Calculated properties

| Formula | Symmetry | Method | Remark | Formation energy referenced to the Cm phases of BiSb₃Se₆ and BiSb₃S₆ [meV/atom] |
|---|---|---|---|---|
| Bi1 S4 Sb3 Se2 | Pm | LDA | doubtful: it includes the strain energy of another functional's geometry | -9.596 |
| BiSb3Se5S | Pm | rev-vdW-DF2 | - | 6.827 |